HgCl2 (P42/mnm) by r²SCAN+rVV10 → theoretical Eg 2.43 eV [experiment: HgCl2 (Pnma): band gap 4.4 eV]
LiScTe₂ (No. 227) by DFT-r2SCAN → heat of formation -1.38 eV atom⁻¹
Pd₅Ga₂Ge (No. 55) by DFT-r2SCAN → cell volume per atom 14.8 Å^3/atom
Sr4ZrGe3O12 (Im-3m) by DFT-HSE06 → theoretical Eg 4.40 eV
CsLi2Zn10Al3 (P-62m) by r²SCAN+rVV10 → theoretical Eg 0.00 eV
Mg2Hg8SeS9 (P1) by r²SCAN+rVV10 → mass density 7.27 g/cm^3, energy above the convex hull of competing phases 44 meV per atom, crystal binding energy relative to isolated atoms 2.49 eV atom⁻¹
ε-titanium monoxide by r²SCAN+U → site magnetic moment (max.) 0.56 Bohr magnetons, spontaneous magnetization 0.00 T, spin polarization ratio at the Fermi energy (absolute value) 0.00 %, ferromagnetic stabilization energy relative to the lowest competing magnetic order -23 meV per magnetic atom
Na2TcN (Immm) by DFT-r2SCAN → magnetization M 0.00 μB/atom